Computed values

PBEsol gives Cu2AuBiSe4 (I-42m) a ΔH_f of -0.08 eV per atom.

AM05 predicts that NiAs-type TiS has a ΔH_f of -1.50 eV per atom. Experimentally, TiS (P63/mmc) has a formation enthalpy of -1.41 eV/atom (298 K).

PET-MAD-S 1.6 (machine-learned potential) predicts that TiNbSiC (P63mc) has a ΔH_f of -0.77 eV per atom.

LDA predicts that Zn₄Au₃Ag₃ (No. 12) (remark: doubtful: it includes the strain energy of another functional's geometry) has a ΔH_f of -0.15 eV per atom.

PET-OMAD-S (machine-learned potential) gives MgCa₇Si₄ (No. 215) a ΔH_f of -0.42 eV per atom.

PBEsol predicts that SnZnMn (No. 129) (remark: not the ground state) has a ΔH_f of 0.02 eV per atom.

PBEsol gives MgTa2C (R-3m) a ΔH_f of -0.30 eV per atom.

PBEsol gives AlRh₂Mg (No. 123) a ΔH_f of -0.80 eV per atom.